Computed values

Crystal  Symmetry  Functional  Result  measured
TlCaNdCl6  P-31c  r²SCAN+rVV10 shifted to the HSE06 gap  static refractive index n(0) 1.76; high-frequency dielectric constant 3.08; n(589 nm) 1.79; long-wavelength birefringence 0.019; birefringence at 589 nm 0.020; Abbe's number 31  -
Tl2MgPu3O12  C2/m  r²SCAN shifted to the HSE06 gap  static refractive index n(0) 2.20; high-frequency dielectric constant 4.86; n(589 nm) 2.37; long-wavelength birefringence 0.135; birefringence at 589 nm 0.293; direct absorption onset at α = 1 μm⁻¹ 2.58 eV  -
Rb3Pb2NpS6  C2/m  r²SCAN+rVV10 shifted to the HSE06 gap  static refractive index n(0) 2.50; high-frequency dielectric constant 6.24; n(589 nm) 2.74; long-wavelength birefringence 0.316; birefringence at 589 nm 0.416; direct absorption onset at α = 1 μm⁻¹ 1.51 eV  -
FrIBr6  C2/m  r²SCAN+rVV10 shifted to the HSE06 gap  static refractive index n(0) 2.42; high-frequency dielectric constant 5.86; n(589 nm) 3.84; long-wavelength birefringence 0.595; birefringence at 589 nm 2.559; direct absorption onset at α = 1 μm⁻¹ 1.88 eV  -
La2NTeF  I-4m2  r²SCAN shifted to the HSE06 gap  static refractive index n(0) 2.59; high-frequency dielectric constant 6.72; n(589 nm) 2.82; long-wavelength birefringence 0.107; birefringence at 589 nm 0.174; Abbe's number 7.5  -
Rb2CrCl4  Cmce  r²SCAN+U+rVV10 shifted to the HSE06 gap  static refractive index n(0) 1.76; high-frequency dielectric constant 3.11; n(589 nm) 1.88; long-wavelength birefringence 0.161; birefringence at 589 nm 0.301; Abbe's number 4.9  -
RbMgBi  P4/nmm  r²SCAN+rVV10 shifted to the HSE06 gap  static refractive index n(0) 2.95; high-frequency dielectric constant 8.68; n(589 nm) 3.55; long-wavelength birefringence 0.143; birefringence at 589 nm 0.123; direct absorption onset at α = 1 μm⁻¹ 1.08 eV  -
C6H16N2S4W  P-1  r²SCAN+rVV10 shifted to the HSE06 gap  static refractive index n(0) 2.00; high-frequency dielectric constant 4.02; n(589 nm) 2.12; long-wavelength birefringence 0.041; birefringence at 589 nm 0.066; Abbe's number 10  -
C6H4CuN4O2  P212121  r²SCAN+rVV10 shifted to the HSE06 gap  static refractive index n(0) 1.83; high-frequency dielectric constant 3.35; n(589 nm) 1.90; long-wavelength birefringence 0.470; birefringence at 589 nm 0.529; Abbe's number 13  -
Hg3TaSe2F6  C2/m  r²SCAN+rVV10 shifted to the HSE06 gap  static refractive index n(0) 2.47; high-frequency dielectric constant 6.12; n(589 nm) 2.31; long-wavelength birefringence 0.414; birefringence at 589 nm 0.391; direct absorption onset at α = 1 μm⁻¹ 0.95 eV  -
Ba3ZrTi2O9  P-3m1  r²SCAN shifted to the HSE06 gap  static refractive index n(0) 2.20; high-frequency dielectric constant 4.85; n(589 nm) 2.28; long-wavelength birefringence 0.000; birefringence at 589 nm 0.001; Abbe's number 21  -
Li4PbO4  Cmcm  r²SCAN shifted to the HSE06 gap  static refractive index n(0) 1.93; high-frequency dielectric constant 3.71; n(589 nm) 2.02; long-wavelength birefringence 0.104; birefringence at 589 nm 0.105; Abbe's number 11  -
KInGa2Cl8  P-3m1  r²SCAN+rVV10 shifted to the HSE06 gap  static refractive index n(0) 1.63; high-frequency dielectric constant 2.67; n(589 nm) 1.66; long-wavelength birefringence 0.026; birefringence at 589 nm 0.026; Abbe's number 30  -
BaNdAgS3  Cmcm  r²SCAN+rVV10 shifted to the HSE06 gap  static refractive index n(0) 2.44; high-frequency dielectric constant 5.94; n(589 nm) 2.58; long-wavelength birefringence 0.068; birefringence at 589 nm 0.084; direct absorption onset at α = 1 μm⁻¹ 2.88 eV  -
Na2Ag3F8  P-1  r²SCAN shifted to the HSE06 gap  static refractive index n(0) 1.62; high-frequency dielectric constant 2.63; n(589 nm) 1.69; long-wavelength birefringence 0.191; birefringence at 589 nm 0.224; Abbe's number 8.9  -
BiNbO4  Pnna  r²SCAN shifted to the HSE06 gap  static refractive index n(0) 2.28; high-frequency dielectric constant 5.18; n(589 nm) 2.35; long-wavelength birefringence 0.039; birefringence at 589 nm 0.046; Abbe's number 23  -
CsCaSmCl6  P-31c  r²SCAN+rVV10 shifted to the HSE06 gap  static refractive index n(0) 1.61; high-frequency dielectric constant 2.60; n(589 nm) 1.63; long-wavelength birefringence 0.005; birefringence at 589 nm 0.005; Abbe's number 43  -
clinopyroxene NaCrGe2O6  -  r²SCAN+U shifted to the HSE06 gap  static refractive index n(0) 1.81; high-frequency dielectric constant 3.29; n(589 nm) 1.84; long-wavelength birefringence 0.033; birefringence at 589 nm 0.036; Abbe's number 41  -
C12H13N3O6  P21  r²SCAN+rVV10 shifted to the HSE06 gap  static refractive index n(0) 1.78; high-frequency dielectric constant 3.17; n(589 nm) 1.86; long-wavelength birefringence 0.215; birefringence at 589 nm 0.305; Abbe's number 10  -
Cs2RbBr3  Immm  r²SCAN+rVV10 shifted to the HSE06 gap  static refractive index n(0) 1.61; high-frequency dielectric constant 2.61; n(589 nm) 1.64; long-wavelength birefringence 0.001; birefringence at 589 nm 0.001; Abbe's number 38  -
CdZnSi2As4  I-4  r²SCAN shifted to the HSE06 gap  static refractive index n(0) 3.24; high-frequency dielectric constant 10.5; n(589 nm) 3.85; long-wavelength birefringence 0.009; birefringence at 589 nm 0.071; direct absorption onset at α = 1 μm⁻¹ 1.83 eV  -
As2O3  C2  r²SCAN+rVV10 shifted to the HSE06 gap  static refractive index n(0) 1.89; high-frequency dielectric constant 3.57; n(589 nm) 1.93; long-wavelength birefringence 0.106; birefringence at 589 nm 0.118; Abbe's number 29  As2O3 (claudetite): refractive index 1.92 (at 589 nm, anisotropic crystal); As2O3 (claudetite, P21/c): size of the birefringence 0.14 (greatest minus least index)
C13H9BrN2  P-1  r²SCAN+rVV10 shifted to the HSE06 gap  static refractive index n(0) 2.03; high-frequency dielectric constant 4.14; n(589 nm) 2.44; long-wavelength birefringence 0.915; birefringence at 589 nm 1.732; direct absorption onset at α = 1 μm⁻¹ 2.31 eV  -
Cs3Cu2I5  Pnma  r²SCAN+rVV10 shifted to the HSE06 gap  static refractive index n(0) 1.90; high-frequency dielectric constant 3.59; n(589 nm) 1.95; long-wavelength birefringence 0.035; birefringence at 589 nm 0.041; Abbe's number 23  -
NdUH2Br4  P-6m2  r²SCAN+rVV10 shifted to the HSE06 gap  static refractive index n(0) 2.10; high-frequency dielectric constant 4.41; n(589 nm) 2.23; long-wavelength birefringence 0.136; birefringence at 589 nm 0.247; direct absorption onset at α = 1 μm⁻¹ 2.27 eV  -
NaYP4O12  P21/c  r²SCAN shifted to the HSE06 gap  static refractive index n(0) 1.60; high-frequency dielectric constant 2.55; n(589 nm) 1.61; long-wavelength birefringence 0.030; birefringence at 589 nm 0.031; Abbe's number 79  -
Ti2IBrCl2  Pmn21  r²SCAN+U+rVV10 shifted to the HSE06 gap  static refractive index n(0) 1.96; high-frequency dielectric constant 3.85; n(589 nm) 2.04; long-wavelength birefringence 0.100; birefringence at 589 nm 0.165; direct absorption onset at α = 1 μm⁻¹ 2.71 eV  -
NiFe(PO4)2  R3  r²SCAN+U shifted to the HSE06 gap  static refractive index n(0) 2.23; high-frequency dielectric constant 4.99; n(589 nm) 1.43; long-wavelength birefringence 0.020; birefringence at 589 nm 0.281; direct absorption onset at α = 1 μm⁻¹ 1.24 eV  -
EuMg3SiN4  I41/a  r²SCAN shifted to the HSE06 gap  static refractive index n(0) 2.20; high-frequency dielectric constant 4.84; n(589 nm) 2.46; long-wavelength birefringence 0.051; birefringence at 589 nm 0.294; direct absorption onset at α = 1 μm⁻¹ 2.26 eV  -
MgCdS2  R-3m  r²SCAN shifted to the HSE06 gap  static refractive index n(0) 2.44; high-frequency dielectric constant 5.94; n(589 nm) 2.55; long-wavelength birefringence 0.027; birefringence at 589 nm 0.033; direct absorption onset at α = 1 μm⁻¹ 3.73 eV  -
CsRu(PO4)2  P-3  r²SCAN shifted to the HSE06 gap  static refractive index n(0) 2.05; high-frequency dielectric constant 4.20; n(589 nm) 2.41; long-wavelength birefringence 0.050; birefringence at 589 nm 0.289; direct absorption onset at α = 1 μm⁻¹ 2.18 eV  -
pyrochlore Hg2Nb2O7  -  r²SCAN shifted to the HSE06 gap  static refractive index n(0) 2.44; high-frequency dielectric constant 5.93; n(589 nm) 2.58; direct absorption onset at α = 1 μm⁻¹ 2.69 eV; calculated onset–gap separation (E_onset − E_gap) 0.63 eV; direct absorption onset at α = 10 μm⁻¹ 3.77 eV  -